Compound; Case; Method; Remark; Result
interstitial H near the interface of nitrided SiO2 on 4H-SiC(11-20); 3.8 Å into the 4H-SiC from interface 2, bonded to 1 C + 1 Si at charge +1, bonded to 3 Si at charge -1; r2SCAN; "one site in one model; the same calculation in HSE06 missed its lab check"; effective correlation energy U (charge 0) -1.19 eV
single N-for-O substitution in a low-density model of amorphous InGaZnO4 at 4.75 g/cm³; O site with d(O–Ga) = 1.83 Å, d(O–Zn) = 2.00 Å, d(O–In) = 2.06 Å in the defect-free cell; DD-PBE0; "a learned potential made the glass; not checked against measurements, and a related check on crystals missed; a single hole may be bound too weakly; one site in one model"; effective correlation energy U 1.05 eV